1. In2AlP2As (space group P3m1): PBE0@PBE calculated lowest direct bandgap 1.839 eV
2. tetragonal AlAsO₄ (space group I-4, #82): HSE03 calculated lowest direct bandgap 6.008 eV
3. Hf2GeSiO8 (space group I-4), +2% biaxial strain in the (100) plane: DFT (PBE) calculated lowest direct bandgap 4.402 eV
4. cubic ScAl₃N₄ (space group Pm-3m, #221), at 8 GPa: GW (G₀W₀@PBE) calculated lowest direct bandgap 3.521 eV
5. RbCaInP2 (space group P-4m2), +1.2% biaxial strain in the (001) plane: HSE06@PBE calculated lowest direct bandgap 1.558 eV
6. cubic Pb₂TiSnO₆ (space group Fm-3m, #225), +2% uniaxial strain along [001]: DFT (PBE) calculated lowest direct bandgap 2.444 eV
7. rhombohedral Tl₃AsS₃ (space group R3m, #160), +4.5% shear strain between [0001] and [11-20]: GW (G₀W₀@PBE) calculated lowest direct bandgap 1.270 eV
8. orthorhombic GeHf₂O₆ (space group C222, #21): DFT (PBE) calculated lowest direct bandgap 4.598 eV